formula, space group, case, functional, result
(131) HfGaGe surface, Cmcm, slab: large, r2SCAN meta-GGA, adsorption energy of O by r2SCAN -1.70 eV
(0001) Hf2Al3C4 surface, P63/mmc, -, r2SCAN meta-GGA, adsorption energy of O by r2SCAN -1.861 eV
(010) Mn3As surface, Cmcm, -, r2SCAN meta-GGA, adsorption energy of O by r2SCAN 1.13 eV
(10-11) RbTiSe2 surface, R-3m, slab: large, r2SCAN meta-GGA, adsorption energy of O by r2SCAN -1.284 eV; adsorption energy of OOH by r2SCAN 2.10 eV; adsorption energy of O less that of OOH by r2SCAN -3.38 eV